We ran r2SCAN on InB4N2As3 (space group R3m, no. 160) and found that its volumetric mass density is 5.425 g/cm3, its mean distance to the closest neighbouring atom is 1.873 angstrom, its lattice parameter a is 3.002 angstrom, its c lattice constant is 48.34 angstrom and its mean first-shell distance ⟨R⟩ for the B site is 1.898 angstrom.